| Compound | Case | Method | Remark | Result |
|---|---|---|---|---|
| bare TiN(100) surface | etch step *NH + HBr(g) → Br (on 1 Ti) + *NH-H (HBr splitting its H-Br bond; once the site has reacted with 1 HBr), 1.16 nm² cell | r²SCAN+rVV10 | - | Bader charge of the reacting Ti atom at the transition state 1.84 e; Bader charge of the reacting N atom at the transition state -1.66 e; Bader charge of the reacting Br atom at the transition state -0.39 e; Bader charge of the reacting H atom at the transition state 0.25 e |
| amorphous TiO$_2$ surface with an OH density of 4.1 nm⁻² | reaction C5H7O2* + H2O → Hacac + OH* at a full inhibitor layer of acetylacetone (enol) (bound by Hacac + OH* → C5H7O2* + H2O; 2.0 per nm²), 1.46 nm² cell | r²SCAN+rVV10 | one patch of a glass that a learned potential made | Bader charge of the reacting Ti atom at the transition state 2.40 e; Bader charge of the reacting H atom at the transition state 0.67 e |